{"compound": "wurtzite GaN", "space_group": "P63mc", "system": "Ge on Ga's site next to interstitial H, charge 0", "method": "r²SCAN", "mean Bader charge on 2 Ga atoms at 3.4 Å from the defect centre [e]": 1.62, "Bader charge of one Ga atom 3.5 Å from the defect center [e]": 1.61, "Bader charge of one Ga atom 4.0 Å from the defect center [e]": 1.61}
{"compound": "zinc-blende GaAs", "space_group": "F-43m", "system": "Ge on As's site, charge -1, atom: Ga with 1 Ge at 2.40 Å and 3 As at 2.47 Å, 2.4 Å from the defect", "method": "r²SCAN", "ground-state Bader charge of Ga [e]": 0.55, "change in Ga Bader charge relative to the perfect crystal [e]": -0.12}
{"compound": "InGaZnO4", "space_group": "P2/m", "system": "vacancy of Zn, Ga and Zn ordered in rows, charge -2", "method": "r²SCAN", "mean Bader charge on 4 Ga atoms at 3.3 Å from the defect centre [e]": 1.92, "mean Bader charge on 2 In atoms at 3.5 Å from the defect centre [e]": 1.92}
{"compound": "β-Ga2O3", "system": "C_O-H_i pair, charge -1, on the O site with 3 Ga at 1.84 to 1.94 Å, atom: Ga with 1 C at 1.94 Å and 5 O at 1.97 to 2.19 Å, 1.9 Å from the defect", "method": "r²SCAN", "ground-state Bader charge of Ga [e]": 1.80, "change in Ga Bader charge relative to the perfect crystal [e]": -0.20}
{"compound": "NiSi", "space_group": "Pnma", "system": "Ga migration by the vacancy mechanism, on Si's site, paired with a vacancy of Si, axes b < a < c", "method": "r²SCAN", "net Bader charge of the Ga atom in the transition state [e]": 0.37, "Ga magnetic moment at the saddle point [μB]": 0.0, "transition-state relaxation volume [Å3]": 2.3, "shortest Ga-Ni interatomic distance at the saddle point [angstrom]": 2.28, "shortest Ga-Si interatomic distance at the saddle point [angstrom]": 2.31}
{"compound": "ZnSe", "space_group": "No. 216", "system": "Ga_Zn at the (111) intrinsic stacking fault, net charge +1 e", "method": "r²SCAN", "gallium Bader net charge at the nearest site to the fault plane [e]": 1.12, "shortest interatomic distance from Ga at the site adjacent to the fault plane (closest site) [angstrom]": 2.435, "gallium Bader net charge away from the fault (bulk-like site) [e]": 1.11, "nearest-neighbor distance of Ga far from the fault [angstrom]": 2.433}
{"compound": "additional gallium atom in the amorphous In2O3 matrix", "system": "q = +3, average of the lowest-energy sites of the cells", "method": "r²SCAN", "remark": "a learned potential made the glass", "atoms-in-molecules (AIM) charge on Ga [e]": 1.92, "total spin moment M_tot [μB]": 0}
{"compound": "C", "space_group": "No. 227", "system": "Ga_C at the (111) intrinsic stacking fault, net charge -1 e", "method": "r²SCAN (VASP)", "gallium Bader net charge at the nearest site to the fault plane [e]": 1.3, "distance from Ga on the site closest to the fault plane to its nearest C neighbor [angstrom]": 1.792, "Ga off-site displacement (site nearest the fault plane) [angstrom]": 0.01, "gallium Bader net charge away from the fault (bulk-like site) [e]": 1.3, "shortest Ga–C bond length far from the fault [angstrom]": 1.780, "distance of the Ga atom from its ideal site in the bulk-like region far from the fault [angstrom]": 0.00}
{"compound": "single gallium adatom on suspended monolayer TaS2 (1H polytype) without defects", "system": "at its adsorption site", "method": "rev-vdW-DF2", "atoms-in-molecules (AIM) charge on Ga [e]": 0.64, "Hirshfeld moment on Ga [μB]": 0.00, "total spin moment M_tot [μB]": 0, "minimum Ga–S separation [angstrom]": 2.71, "minimum Ga–Ta separation [angstrom]": 3.49}
{"compound": "bare Ru(0001)", "system": "Ga atom (in C2H5Ga; bonded to C, and to 3 Ru of the surface) of reacted GaEt3 (split into C2H5Ga (on Ru) and 2 × C2H5 (on Ru)), coverage 0.99 per nm²", "method": "r²SCAN on r²SCAN+rVV10 geometries", "remark": "other products may be lower", "ground-state Bader charge of Ga [e]": 0.60, "atoms-in-molecules (AIM) charge on Ga with the core vacancy present and its charge counted [e]": 0.47, "screening electrons gained by the adsorbate with the core hole (Bader count, which overstates charge transfer)": 1.10}
{"compound": "Rh(111) (clean surface)", "system": "Ga atom (in CH3Ga; bonded to C, and to 3 Rh of the surface) of reacted GaMe3 (split into CH3Ga (on Rh) and 2 × CH3 (on Rh)), adsorbate coverage of 1.01 per nm²", "method": "r²SCAN on r²SCAN+rVV10 geometries", "remark": "other products may be lower", "ground-state Bader charge of Ga [e]": 0.82, "atoms-in-molecules (AIM) charge on Ga with the core vacancy present and its charge counted [e]": 0.77, "screening electrons gained by the adsorbate with the core hole (Bader count, which overstates charge transfer)": 1.02}
{"compound": "additional gallium atom in the amorphous Si3N4 matrix", "system": "q = +2, average of the lowest-energy sites of the cells", "method": "r²SCAN", "remark": "a learned potential made the glass; the guest binds to a flaw of the glass in some cells; charge or spin leaves the guest in some cells", "atoms-in-molecules (AIM) charge on Ga [e]": 1.33, "total spin moment M_tot [μB]": 1}
{"compound": "Cu", "space_group": "Fm-3m", "system": "Ga on Cu's site at the extrinsic stacking fault on (111)", "method": "r²SCAN", "gallium Bader net charge at the nearest site to the fault plane [e]": 0.27, "shortest interatomic distance from Ga at the site adjacent to the fault plane (closest site) [angstrom]": 2.546, "gallium Bader net charge away from the fault (bulk-like site) [e]": 0.27, "nearest-neighbor distance of Ga far from the fault [angstrom]": 2.545, "V_rel (far from the fault) [Å3]": 2.9}
{"compound": "single Ga atom on free-standing ML 1T-TiS2 with a top-bottom S vacancy pair at the shortest possible separation", "system": "at its adsorption site", "method": "r²SCAN+rVV10", "atoms-in-molecules (AIM) charge on Ga [e]": 0.70, "minimum Ga–S separation [angstrom]": 2.60}
{"compound": "Ga adatom on a free-standing 1H-WSe2 monolayer containing a single top-layer Se vacancy", "system": "adsorbed state for incidence from below", "method": "r²SCAN+rVV10", "atoms-in-molecules (AIM) charge on Ga [e]": 0.59, "Hirshfeld moment on Ga [μB]": 0.00, "total spin moment M_tot [μB]": 1, "minimum Ga–Se separation [angstrom]": 2.72}